The (131) surface plane of Na₂PdO₃ (#12) (top layer O, then Na₂PdO) was studied in r2SCAN, where its displacement of surface oxygen atoms away from the middle of the slab equals -0.06 Å.

Within r2SCAN, the (100) surface plane of NdNi₄Cd (#216) (top layer half a plane of Nd, then 2 Ni) is found to have a displacement of surface neodymium atoms away from the middle of the slab of -0.14 Å.

Within r2SCAN, the (110) surface of ScPt2Sn (Fm-3m) (ending in ScPt2Sn over ScPt2Sn) is found to have a displacement of surface scandium atoms away from the middle of the slab of -0.02 Å, a displacement of surface platinum atoms away from the middle of the slab of -0.19 Å and a displacement of surface tin atoms away from the middle of the slab of 0.12 Å.

Within r2SCAN, the (310) surface of V8Mn (I4/mmm) (ending in half a plane of V2Mn over 3 V) is found to have a displacement of surface manganese atoms away from the middle of the slab of 0.15 Å.

The (101̄0) surface plane of Nd₃NiGaS₇ (#173) (top layer half a plane of Ni, then 2 S) was studied in r2SCAN, where its displacement of surface nickel atoms away from the middle of the slab equals -0.60 Å.

Within r2SCAN, the (011) surface of CaAlF5 (P21/c) (ending in F over 2 F and Al) is found to have a displacement of surface fluorine atoms away from the middle of the slab of -0.33 Å.

The (101̄0) surface plane of LaCuIn (#189) (top layer La, then Cu) was studied in r2SCAN, where its displacement of surface lanthanum atoms away from the middle of the slab equals -0.19 Å.

Within r2SCAN+rVV10, the (010) surface plane of Y₅PtBi₂ (#62) (top layer Bi, then Y) is found to have a displacement of surface bismuth atoms away from the middle of the slab of 0.01 Å.

The (001) surface of CaNiGa6 (P4/mmm) (ending in half a plane of Ca over Ga) was studied in r2SCAN, where its displacement of surface calcium atoms away from the middle of the slab equals -0.38 Å.

The (001) surface plane of rubidium fluorosulfite (#11) (top layer F, then S) was studied in r2SCAN, where its displacement of surface fluorine atoms away from the middle of the slab equals -0.21 Å.

Within r2SCAN, the (100) surface plane of ordered Hf₀.₅Zr₀.₅O₂ (#109) (top layer O, then HfZrO₂) is found to have a displacement of surface oxygen atoms away from the middle of the slab of 0.00 Å.

The (111) surface of Ni2HfGa (Fm-3m) (ending in half a plane of Ga over Ni) was studied in r2SCAN, where its displacement of surface gallium atoms away from the middle of the slab equals -0.22 Å.

Within r2SCAN+rVV10, the (001) surface plane of Rb₂AgNbS₄ (#70) (top layer Rb, then 2 S) is found to have a displacement of surface rubidium atoms away from the middle of the slab of -0.08 Å.

Within r2SCAN, the (100) surface of Sn2OF5 (C2/m) (ending in F over F and F) is found to have a displacement of surface fluorine atoms away from the middle of the slab of 0.00 Å.

The (010) surface of Ba7B4S13 (C2/c) (ending in S over 2 S) was studied in r2SCAN+rVV10, where its displacement of surface sulfur atoms away from the middle of the slab equals -0.04 Å.

Within r2SCAN, the (011̄2) surface plane of Mg₂NiCu₃ (#166) (top layer half a plane of Cu, then Mg) is found to have a displacement of surface copper atoms away from the middle of the slab of -0.14 Å.

The (110) surface plane of Tl₂CdSnTe₄ (#121) (top layer half a plane of Tl, then Te) was studied in r2SCAN+rVV10, where its displacement of surface thallium atoms away from the middle of the slab equals -0.38 Å.

Within r2SCAN+rVV10, the (010) surface plane of Ca₆Te₅Se (#12) (top layer Ca₂Te₂, then Ca₂TeSe) is found to have a displacement of surface calcium atoms away from the middle of the slab of -0.21 Å and a displacement of surface tellurium atoms away from the middle of the slab of 0.08 Å.

The (0001) surface of Sr3(BO3)2 (R-3c) (ending in BO3 over 3 Sr) was studied in r2SCAN, where its displacement of surface oxygen atoms away from the middle of the slab equals -0.16 Å and its displacement of surface boron atoms away from the middle of the slab equals -0.14 Å.

Within r2SCAN, the (100) surface plane of BaCaCuO₃ (#12) (top layer BaCaO₂, then Cu₂O₂) is found to have a displacement of surface barium atoms away from the middle of the slab of 0.17 Å, a displacement of surface calcium atoms away from the middle of the slab of -0.12 Å and a displacement of surface oxygen atoms away from the middle of the slab of -0.01 Å.

Within r2SCAN, the (110) surface plane of CaMg₃SiN₄ (#88) (top layer N, then Ca, Ca and N) is found to have a displacement of surface nitrogen atoms away from the middle of the slab of -0.35 Å.

Within r2SCAN+rVV10, the (110) surface plane of NaCl-type americium antimonide (top layer AmSb, then AmSb) is found to have a displacement of surface americium atoms away from the middle of the slab of -0.08 Å and a displacement of surface antimony atoms away from the middle of the slab of 0.01 Å.

The (101̄1) surface plane of Mn₂Co₄GaSi (#166) (top layer half a plane of Ga, then Co) was studied in r2SCAN, where its displacement of surface gallium atoms away from the middle of the slab equals -0.07 Å.

The (110) surface of AlN (Fm-3m) (ending in half a plane of AlN over AlN) was studied in r2SCAN, where its displacement of surface aluminum atoms away from the middle of the slab equals -0.20 Å and its displacement of surface nitrogen atoms away from the middle of the slab equals -0.05 Å.

The (010) surface plane of aluminum vanadate (#12) (top layer AlVO₄, then AlVO₄) was studied in r2SCAN, where its displacement of surface vanadium atoms away from the middle of the slab equals -0.11 Å and its displacement of surface aluminum atoms away from the middle of the slab equals -0.09 Å.

Within r2SCAN, the (112̄) surface plane of Tb₂Al₃Si₂ (#12) (top layer Si, then Tb₂Al₃) is found to have a displacement of surface silicon atoms away from the middle of the slab of 0.05 Å.

The (110) surface plane of B2 YMg (top layer YMg, then YMg) was studied in r2SCAN, where its displacement of surface yttrium atoms away from the middle of the slab equals -0.15 Å and its displacement of surface magnesium atoms away from the middle of the slab equals 0.03 Å.

The (0001) surface of YRh3B2 (P6/mmm) (ending in half a plane of YB2 over 3 Rh) was studied in r2SCAN, where its displacement of surface yttrium atoms away from the middle of the slab equals -0.04 Å and its displacement of surface boron atoms away from the middle of the slab equals -0.37 Å.

The (100) surface of Sr2TiMoO6 (C2/m) (ending in 2 O over Sr2TiMoO2) was studied in r2SCAN+U, where its displacement of surface oxygen atoms away from the middle of the slab equals -0.20 Å.

Within r2SCAN, the (111̄) surface plane of SRO (#11) (top layer O, then O) is found to have a displacement of surface oxygen atoms away from the middle of the slab of -0.23 Å.

Within r2SCAN+rVV10, the (101̄4) surface plane of In₃Te₄ (#166) (top layer Te, then In) is found to have a displacement of surface tellurium atoms away from the middle of the slab of 0.57 Å.

The (110) surface plane of Ba₃Bi₄O₁₂ (#229) (top layer half a plane of Ba₂Bi₂, then O) was studied in r2SCAN, where its displacement of surface barium atoms away from the middle of the slab equals -0.20 Å and its displacement of surface bismuth atoms away from the middle of the slab equals -0.49 Å.